Calculated properties

Within DFT-HSE06, Y on Hf's site next to interstitial Li in monoclinic HfO2 (P21/c) (charge -1, spin 1/2, about C1 symmetry, nucleus: Hf with 7 O at 2.08 to 2.26 Å, 3.21 Å from the atom with the most spin) (remark: this charge is never the stable one) is found to have a N↑ − N↓ in the atom's Voronoi cell of 0.155 electrons, a s-orbital spin population in the atom's PAW sphere of 0.001 electrons, an atomic p spin population ρp (PAW sphere) of 0.003 electrons and a d-orbital spin population in the atom's PAW sphere of 0.125 electrons.